DFT results

At the transition-state theory on HSE06-D3(BJ)//r2SCAN+rVV10 with a ωB97M-V cluster correction level, the etch step (*N)2(*NH)SiF + HF(g) → (*N)2SiF2···*NH2 (HF adding across the Si-N back bond (to *NH); biaxially strained by +4%) on NH2/NH-terminated β-Si3N4(0001) (6.0 NH2/nm², 6.0 NH/nm²) (1.62 nm² supercell) (remark: r2SCAN+rVV10 missed its lab check on barriers; a higher saddle may lie on the way) shows a common logarithm of the rate in s⁻¹ per empty site for crossing the barrier from the gas at 1 Torr and 250 °C of -4.0, a common logarithm of the rate in s⁻¹ per empty site for crossing the barrier from the gas at 1 Torr and 600 °C of -1.5, a log₁₀ of the surface reaction rate constant k (s⁻¹) from the adsorbed state at 25 °C of -9.6, a log₁₀ of the surface reaction rate constant k (s⁻¹) from the adsorbed state at 250 °C of -0.2 and a log₁₀ of the surface reaction rate constant k (s⁻¹) from the adsorbed state at 600 °C of 4.9.
According to transition-state theory on rev-vdW-DF2//r2SCAN+rVV10, the etch step (*O)2SiF2 + CH2F2(g) → (*O)SiF3 + *OCH2F (CH2F2 breaking the Si-O back bond) on α-quartz SiO2(0001) with 9.7 geminal silanols per nm² (1.44 nm² cell) (remark: r2SCAN+rVV10 missed its lab check on barriers; a lower path may exist) has a common logarithm of the rate in s⁻¹ per empty site for crossing the barrier from the gas at 1 Torr and 25 °C of -44.7, a common logarithm of the rate in s⁻¹ per empty site for crossing the barrier from the gas at 1 Torr and 250 °C of -25.2, a common logarithm of the rate in s⁻¹ per empty site for crossing the barrier from the gas at 1 Torr and 600 °C of -14.6, a log₁₀ of the surface reaction rate constant k (s⁻¹) from the adsorbed state at 25 °C of -39.1, a log₁₀ of the surface reaction rate constant k (s⁻¹) from the adsorbed state at 250 °C of -17.8 and a log₁₀ of the surface reaction rate constant k (s⁻¹) from the adsorbed state at 600 °C of -6.3.
At the transition-state theory on ωB97M-V//r2SCAN+rVV10 with a CCSD(T) cluster correction level, the reaction Si2H6(g) + H* → SiH3* + SiH4(g) (exchange with a surface group; the two bonds swap partners) at a surface Ge atom on H/Ge(001)-(2×1) (surface cell area 2.56 nm²) (remark: not checked against measurements) shows a lg(r/s⁻¹) per free surface site, gas → TS, 1 Torr, 300 °C of -15.6, a lg(r/s⁻¹) per free surface site, gas → TS, 1 Torr, 400 °C of -12.8, a lg(r/s⁻¹) per free surface site, gas → TS, 1 Torr, 500 °C of -10.7, a log10 k (s⁻¹) for barrier crossing from the adsorbed state, 300 °C of -8.9, a log10 k (s⁻¹) for barrier crossing from the adsorbed state, 400 °C of -5.6 and a log10 k (s⁻¹) for barrier crossing from the adsorbed state, 500 °C of -3.1.
According to transition-state theory on ωB97M-V//r2SCAN+rVV10 with a CCSD(T) cluster correction, the reaction SiH4(g) + Cl* → H* + SiH3Cl(g) (exchange with a surface group; the two bonds swap partners) at a surface Si atom that is rebonded to a step on Cl-covered Si(001)-2×1 with rebonded SB steps (4.73 nm² cell) (remark: not checked against measurements) has a lg(r/s⁻¹) per free surface site, gas → TS, 1 Torr, 400 °C of -8.6, a lg(r/s⁻¹) per free surface site, gas → TS, 1 Torr, 600 °C of -5.9, a lg(r/s⁻¹) per free surface site, gas → TS, 1 Torr, 800 °C of -4.1, a lg(r/s⁻¹) per free surface site, gas → TS, 1 Torr, 1000 °C of -2.8, a log10 k (s⁻¹) for barrier crossing from the adsorbed state, 400 °C of -1.5 and a log10 k (s⁻¹) for barrier crossing from the adsorbed state, 600 °C of 1.6.